Simulation summary

When a free-standing (011) film of 6 cation layers cut from polar orthorhombic (Pca21) ZrO2 (polar axis c, with 1 × (OH⁻ added on the positive face and H⁺ added on the negative face) per 38 Å² cell) is calculated with r²SCAN+rVV10 (remark: not checked against measurements), the change from the bulk in the spacing between cation layers 1 and 2 (counted from the polarization's positive face) is -22.7 %, the change from the bulk in the spacing between cation layers 2 and 3 (counted from the polarization's positive face) is 11.6 %, the change from the bulk in the spacing between cation layers 3 and 4 (counted from the polarization's positive face) is -4.1 %, the change from the bulk in the spacing between cation layers 4 and 5 (counted from the polarization's positive face) is 6.1 % and the change from the bulk in the spacing between cation layers 5 and 6 (counted from the polarization's positive face) is -10.4 %.